Simulation summary

rev-vdW-DF2 predicts that Rh(acac) adsorbed on Rh(111) precovered with 2.5 I per nm² (1.57 nm² cell, acac: acetylacetonate) has a shortest Rh(adsorbate)–Rh(surface) bond length of 2.48 angstrom, a shortest C–Rh bond length between adsorbate and surface of 2.21 angstrom, a shortest O–Rh bond length between adsorbate and surface of 2.18 angstrom, a largest C-C bond length inside the adsorbate of 1.51 angstrom, a longest Rh-O bond length in the adsorbate of 2.11 angstrom and a longest C-O bond length in the adsorbate of 1.36 angstrom.